alpha-Cs3Sb2Cl9 in No. 150 by DFT-r2SCAN => hole effective mass (harmonic mean over directions) 0.860 m_0
monoclinic Se in No. 12, under 1 GPa by PBE+D3(BJ) => average electron speed at the Fermi level 7.182 10⁵ m/s